First-principles data

PdCaO$_3$ (P6$_3$mc) / LDA / calculated electronic band gap: 1.54 eV
Sc$_4$Ca$_2$SrO$_9$ (R32) / HSE06 / calculated electronic band gap: 5.59 eV
Mn$_2$B (Fddd), +1.5% equibiaxial strain in (100) / PBEsol / calculated electronic band gap: 0.00 eV; vs measured: unstrained Mn2B (phase not stated): band gap 0 eV (a metal, no gap)
C$_5$Cl$_3$BrOS (P2$_1$/c) / LDA / calculated electronic band gap: 2.71 eV
zinc-blende BeS / LDA / calculated electronic band gap: 3.80 eV; vs measured: band gap 5.5 eV
Sc$_2$O$_3$ (C2/m), +3.6% [001]/[010] shear strain / DD-PBE0 / calculated electronic band gap: 5.88 eV; vs measured: unstrained Sc2O3 (Ia-3): band gap 6.0 eV (approximate)
Sc$_2$CaO$_4$ (Pnma), +3.6% [100]/[010] shear strain / r2SCAN / calculated electronic band gap: 4.02 eV
CdMg$_2$As$_2$O$_8$ (P$\bar{1}$), at the lattice parameters of Mg$_2$CuAs$_2$O$_8$ / r2SCAN / calculated electronic band gap: 3.35 eV
TiIr (P4/mmm), +1.8% shear strain between [001] and [100] / r²SCAN+rVV10 / calculated electronic band gap: 0.00 eV; vs measured: unstrained TiIr (phase not stated): band gap 0 eV (a metal, no gap)
Ta3Ir2PdGaAlIn (Pm), -0.75% uniaxial strain along [001] / OFR2 / calculated electronic band gap: 0.00 eV
ZnCo (Pmmn) / HISS (remark: doubtful: it relaxed to a cell whose proportions differ from the given one's by over 8%) / calculated electronic band gap: 0.00 eV
AuRu$_5$ (P4/mmm), at the lattice parameters of Pt$_5$Au / revTPSS / calculated electronic band gap: 0.00 eV
Ga$_5$N$_3$As$_2$ (C2) / HSE06 / calculated electronic band gap: 1.49 eV
PbCu$_2$SrSb$_2$ (P$\bar{3}$m1) / r²SCAN+SOC / calculated electronic band gap: 0.00 eV
TiHf$_2$SiC$_4$ (P3m1), P3m1-ordered, unlike-pair fraction 40% / evGW0@r²SCAN / calculated electronic band gap: 1.48 eV
MoHf$_4$C$_2$N$_3$ (I4mm) / HSE06 / calculated electronic band gap: 0.00 eV
ordered Ba$_{0.5}$Sr$_{0.5}$AuSCl (P4mm) / HSE06 / calculated electronic band gap: 1.57 eV
WTeO$_6$ (P3) / evGW0@r²SCAN / calculated electronic band gap: 3.79 eV
Hg$_4$CdMgS$_6$ (Cm), +1.6% strain applied along the [100] axis / vdW-DF3-opt2 / calculated electronic band gap: 0.24 eV
SnBa$_6$O$_8$ (Fm$\bar{3}$m), +1.5% equibiaxial strain in (001) / SCAN0 / calculated electronic band gap: 3.60 eV
ZnCu$_2$GeS$_4$ (Aem2) / PBEsol / calculated electronic band gap: 0.39 eV; vs measured: ZnCu2GeS4 (orthorhombic, Pmn21): band gap 2.1 eV
TaMnIr2 (Pmmm), at 2 GPa / PBEsol (remark: not the ground state) / calculated electronic band gap: 0.00 eV
Bi$_2$AuK$_2$Cs$_3$ (R$\bar{3}$m) / LDA / calculated electronic band gap: 0.32 eV
C$_5$H$_5$N$_3$O (P$\bar{1}$) / vdW-DF3-opt1 / calculated electronic band gap: 2.05 eV
GeS (P4/nmm) / HSE06 / calculated electronic band gap: 1.12 eV; vs measured: GeS (orthorhombic, Pnma): band gap 1.8 eV
SnCuRhTi (F$\bar{4}$3m) / HSE06 / calculated electronic band gap: 0.28 eV
C$_8$H$_{10}$ (Pbca), -1.5% equibiaxial strain in (100) / HSE06+D3 / calculated electronic band gap: 6.99 eV
ordered GaP$_{0.875}$Sb$_{0.125}$ (I$\bar{4}$2m), -1.6% equibiaxial strain in (001) / r2SCAN / calculated electronic band gap: 1.39 eV
ordered Cd$_{0.875}$Zn$_{0.125}$Se$_{0.125}$Te$_{0.875}$ (R3m) / HSE06 / calculated electronic band gap: 1.24 eV
BiBa$_3$As$_4$ (Immm), +0.75% strain applied along the [001] axis / HSE06 / calculated electronic band gap: 0.00 eV
AlCs$_3$F$_6$ (I4/mmm) / HSE06 / calculated electronic band gap: 7.65 eV
Ca2Ni3P (R-3m) / PBEsol+DMFT / calculated electronic band gap: 0.00 eV